crystal; space group; functional; mass per unit volume [g/cm^3]; decomposition energy (negative if stable) [meV per atom]; cohesive energy (E_coh) [eV/atom]
Eu3Si2Se6; C2/m; r2SCAN+rVV10; 5.04; 101; 4.45